| Compound | Symmetry | System | Theory | Remark | Result | experiment |
|---|---|---|---|---|---|---|
| CrSiTe₃ (chromium silicon telluride) | R3̄, rhombohedral | aluminum at the silicon position, site fraction 1/6 | PBE+D3(BJ) | - | unit-cell parameter a 6.797 Å; c lattice constant 19.16 Å; average distance from the impurity site to the 4 nearest atoms 2.549 Å; ΔV_atom/V_atom -1.794 % | - |
| ScAlO₃ (scandium aluminate) | R3̄, rhombohedral | (112̄0)-oriented surface, 10.0 Å thin film | r2SCAN meta-GGA | - | γ_surf 1.7 J/m2 | - |
| NaCl-type sodium bromide | - | - | TPSS | - | bulk modulus K 18 GPa | bulk modulus 19.6 GPa (single crystal, 298 K, from single-crystal elastic constants) |
| CdHgZn2S4 | P3m1 | (11-20) surface, 3.9 Å film | DFT (PBE) | doubtful: it includes the strain energy of another functional's geometry | γ_surf 0.3 J/m2 | - |
| Sc₂AlN₃ | C2/c, monoclinic | - | DFT (PBEsol) | - | aggregate shear-wave velocity VS 6.152 km/s; Debye temperature from elastic wave velocities 929.0 K | - |
| MnS2 | Pa-3 | (001) surface, 5.4 Å film | DFT (PBEsol) | - | average DOS within approximately ±0.2 eV of the Fermi level 0.297 states/eV per atom; spin polarization near EF -93.41 %; maximum local spin moment 2.650 Bohr magnetons | - |
| Ga2Al2Sb3As | R3m | (11-20) surface, 10.8 Å film | DFT (PBE) | - | γ_surf 0.5 J/m2 | - |
| AgAl3 | C2/m | - | SevenNet-0 (machine-learned potential) | doubtful: it relaxed to a cell whose proportions differ from the given one's by over 8% | enthalpy of formation 0.0 eV atom⁻¹ | - |